Computed values

Crystal & Symmetry & Case & Method & Ground-state q$_{Bader}$(In) [e] \\
\hline
zinc-blende ZnSe & F$\bar{4}$3m & Zn-site In adjacent to a vacant Zn site (InZn–VZn), charge -1, atom: In with 4 Se at 2.53 to 2.62 Å, part of the defect & r²SCAN & 1.11 \\